Computed values

According to HISS, a Ga substitutional on Si (Ga(Si)) (site 1 of 3) in Ti3Mo2Si3C8 [#156] (with 11.1% gallium) has a mean density of states in a window of roughly ±0.4 eV centred on E_F of 0.232 states/eV per atom. According to r2SCAN+rVV10, NiAuSn4 [#14] has a mean density of states in a window of roughly ±0.4 eV centred on E_F of 0.412 states/eV per atom.